Calculated properties

PdTa$_2$S$_6$ in #12 | PBE+D3(BJ) | mean spacing of the layers: 5.697 Å
Zr$_3$S$_4$Se$_2$ in #12 | PBE+D3(BJ) | mean spacing of the layers: 5.854 Å
Sb$_4$Se$_3$Te$_3$ in #12 | rev-vdW-DF2 | mean spacing of the layers: 9.841 Å
In2TeSe in Cm | PBE+D3(BJ) | mean spacing of the layers: 8.555 Å
ScVAs2Cl2 in Pm | PBE+D3(BJ) | mean spacing of the layers: 6.020 Å
Hf$_3$SSe$_5$ in #8 | r2SCAN+D3(BJ) | mean spacing of the layers: 6.172 Å
InBi$_2$Sb$_3$Te$_9$ in #8 | PBE+D3(BJ) | mean spacing of the layers: 9.954 Å
CdMgI$_4$ in #12 | PBE+D3(BJ) | mean spacing of the layers: 6.833 Å
MoWO$_6$ in #6 | rVV10 | mean spacing of the layers: 7.091 Å
CrVP$_2$Se$_8$ in #5 | rVV10 | mean spacing of the layers: 6.407 Å
HfZrSe2Te2 in Pm | PBE+D3(BJ) | mean spacing of the layers: 6.347 Å
VInSe$_4$ in #10 | PBE+D3(BJ) | mean spacing of the layers: 5.612 Å
SnZrS$_4$ in #10 | PBE+D3(BJ) | mean spacing of the layers: 5.711 Å
GaInSe$_2$ in #8 | PBE+D3(BJ) | mean spacing of the layers: 8.140 Å
ZrHfS$_2$Te$_2$ in #6 | PBE+D3(BJ) | mean spacing of the layers: 6.227 Å
As$_2$S$_3$ in #14 | PBE+D3(BJ) | mean spacing of the layers: 4.692 Å